DFT results

SrTiO3 perovskite ((111) thin film, +1% in-plane biaxial strain, Cc symmetry) was studied in r2SCAN+rVV10 (remark: not checked against measurements), where its mean bond distance around Sr equals 2.753 Å, its shortest Sr–X bond (X = any bonded atom) equals 2.625 Å, its Sr effective coordination number equals 11.6, its maximum displacement of strontium atoms from their ideal sites equals 0.07 Å, its mean bond distance around Ti equals 1.952 Å and its shortest Ti–X bond (X = any bonded atom) equals 1.896 Å.
(La, Al) co-substituted perovskite SrTiO3 (1 La on Sr sites and 1 Al on Ti sites per 4 formula units) (most energetically favorable configuration examined, (001) film with +1% biaxial misfit strain, symmetry P1) was studied in r2SCAN+rVV10 (remark: not checked against measurements; for one orientation of the dopants), where its mean bond distance around Sr equals 2.730 Å, its shortest Sr–X bond (X = any bonded atom) equals 2.573 Å, its Sr effective coordination number equals 11.3, its maximum displacement of strontium atoms from their ideal sites equals 0.07 Å, its mean bond distance around La equals 2.674 Å and its shortest La–X bond (X = any bonded atom) equals 2.554 Å.
Hf-doped SrTiO3 perovskite (2 Hf replacing Ti per 8 f.u.) (one quasi-random cell, stress-free, space group Cc) was studied in r2SCAN+rVV10 (remark: not checked against measurements; functionals give different space groups), where its mean bond distance around Sr equals 2.721 Å, its shortest Sr–X bond (X = any bonded atom) equals 2.475 Å, its Sr effective coordination number equals 10.4, its maximum displacement of strontium atoms from their ideal sites equals 0.16 Å, its mean bond distance around Hf equals 2.051 Å and its shortest Hf–X bond (X = any bonded atom) equals 2.019 Å.